Q: What does HSE06, as a correction to r2SCAN+rVV10 give for the (111) facet of calcium orthostannate in Pbam, #55?
A: The E_vac − E_VBM (HSE06) is 6.20 eV and the EA (HSE06) is 1.66 eV.

Q: What does HSE06, as a correction to r2SCAN+rVV10 give for the (102) facet of Ag₂CdSiTe₄ in I4̄2m, #121?
A: The E_vac − E_VBM (HSE06) is 5.40 eV and the EA (HSE06) is 4.16 eV.

Task: estimate the HSE06, as a correction to r2SCAN+U+rVV10 result for the (100) facet of Tl₂Mn₃F₈ in C2/m, #12.
Answer: E_vac − E_VBM (HSE06) 5.39 eV and electron affinity χ of the lowest-energy surface calculated with HSE06 1.15 eV

Q: What does HSE06, as a correction to r2SCAN+rVV10 give for the (110) surface of Ga2SnTe in I-42d?
A: The E_vac − E_VBM (HSE06) is 4.71 eV and the electron affinity χ of the lowest-energy surface calculated with HSE06 is 4.01 eV.

Q: What does HSE06, as a correction to r2SCAN+rVV10 give for the (110) surface of chalcopyrite CuGaTe2 in I-42d?
A: The E_vac − E_VBM (HSE06) is 5.14 eV and the electron affinity χ of the lowest-energy surface calculated with HSE06 is 3.74 eV.

Task: estimate the HSE06, as a correction to r2SCAN+rVV10 result for the (101̄4) facet of KDyTe₂ in R3̄m, #166 (remark: 4f levels left out).
Answer: E_vac − E_VBM (HSE06) 4.90 eV and electron affinity χ of the lowest-energy surface calculated with HSE06 2.99 eV

Task: estimate the HSE06, as a correction to r2SCAN+rVV10 result for the (110) facet of Rb₂HgSnTe₄ in I4̄2m, #121 (remark: about 2.0 eV more on a face of like energy).
Answer: E_vac − E_VBM (HSE06) 3.57 eV and electron affinity χ of the lowest-energy surface calculated with HSE06 2.37 eV

Task: estimate the HSE06, as a correction to r2SCAN+rVV10 result for the (010) facet of Ca₃CdO₄ in Cmmm, #65 (remark: from the mean of two faces 0.5 eV apart).
Answer: E_vac − E_VBM (HSE06) 5.16 eV and electron affinity χ of the lowest-energy surface calculated with HSE06 0.75 eV